bare molybdenum (110) substrate, band of the rock of CH3 bonded to three Mo (the higher in wavenumber of 2 such; one mode per cell) at the reacting site after the step Pt(MeCp)Me3 → Pt(MeCp)Me2* + Me*, supercell cross-section 1.1 nm² by r²SCAN+rVV10 (remark: not checked against measurements; other bonds also changed, which the equation doesn't show; the product may have lower forms) → out-of-plane IR intensity per cell 0.1 km/mol
(101)-oriented alpha-cristobalite SiO2 with 4.9 Q3 Si-OH surface sites per nm², band of the bend of CH bonded to two C and Ru (mixed with the wag of CH2 bonded to two C; the 3rd highest in wavenumber of 8 such; one mode per cell) at the reacting site after the step Ru(chd)(CO)3 → Ru(chd)(CO)2* + CO (chd = 1,3-cyclohexadiene), supercell cross-section 1.6 nm² by rev-vdW-DF2 (remark: not checked against measurements; the product may have lower forms) → out-of-plane IR intensity per cell 0.2 km/mol
amorphous InGaZnO4 with a surface OH density of 6.9 nm⁻², band of the O-H stretch of OH bonded to Ga (one mode per cell) at the reacting site after the step O-SiH2(NEt2)* + H2O → O-SiH2(OH)* + HNEt2 (earlier: SiH2(NEt2)2 binds at O-H and loses NEt2 as HNEt2), supercell cross-section 1.2 nm² by DFT-PBEsol (remark: not checked against measurements; one small patch, and a learned potential made the glass; the product may have lower forms; rough, from few k-points) → infrared intensity per cell, sum of the two in-plane polarizations 75 km/mol
(0001)-oriented β-Si3N4 with 6.0 NH2 and 6.0 NH surface species per nm², band of the antisymmetric N-H stretch of weakly hydrogen-bonded NH2 bonded to Hf and Si (the lower in wavenumber of 2 such; one mode per cell) at the reacting site after the step N-HfCl2(NH2)* + NH3 → N-HfCl(NH2)2* + HCl (earlier: HfCl4 binds at N-H and loses Cl as HCl, then NH3 replaces the grafted group's Cl with NH2, releasing HCl), supercell cross-section 1.5 nm² by rev-vdW-DF2 (remark: not checked against measurements; the product may have lower forms) → out-of-plane IR intensity per cell 10 km/mol
otherwise hydrogen-terminated Si(110) surface, band of the antisymmetric deformation of GeH3 bonded to Ge (2 modes per cell) at the reacting site before the step GeH3* → GeH* + H2(g) (at two bonded surface atoms (Ge-GeH3 and Ge-H)), supercell cross-section 1.3 nm² by r²SCAN+rVV10 (remark: not checked against measurements) → out-of-plane IR intensity per cell 2.2 km/mol
bare Ru(0001), band of the torsion of CH3 bonded to N (the lower in wavenumber of 2 such; 4 modes per cell) at the reacting site after the step Hf(NMe2)4 → Hf(NMe2)3* + NMe2*, 1.0 nm² cell by DFT-PBEsol (remark: not checked against measurements; the product may have lower forms) → out-of-plane IR intensity per cell 0.3 km/mol
hydroxyl-terminated monoclinic HfO2(-111) with 2.3 terminal and 2.3 bridged OH per nm², band of the Si-O stretch of O bonded to two Hf and Si (one mode per cell) at the reacting site after the step O-H* + SiMe3(NMe2) → O-SiMe3* + HNMe2, supercell cross-section 1.3 nm² by r²SCAN+rVV10 (remark: not checked against measurements; the product may have lower forms) → out-of-plane IR intensity per cell 220 km/mol
Si0.5Ge0.5(100), dimers OH-terminated on Si and H-terminated on Ge, alternating sides along the row, band of the torsion of OH bonded to Si (2 modes per cell) at the reacting site after the step O-H* + MoO2Cl2 → O-MoO2Cl* + HCl, supercell cross-section 1.2 nm² by rev-vdW-DF2 (remark: not checked against measurements; one random arrangement of the alloy; the product may have lower forms) → out-of-plane IR intensity per cell 13 km/mol